First-principles data

We ran r2SCAN on HfCrBaO6 (P-1, no. 2) and found that its density is 5.63 g/cc, its ΔE vs. competing phases is 88 meV atom⁻¹ and its atomisation energy per atom is 6.12 eV/atom.